Simulation summary

Compound  System  Functional  Heat of adsorption (−ΔH_ads) [kJ/mol]  Intracrystalline transport barrier [RT]  log10 of the Henry adsorption constant in mmol/(g bar)
CAN-type SiO2 at 338 K and 3 bar  CF4 alone  Ours   (PBE-D4)  36.3  0.106  1.27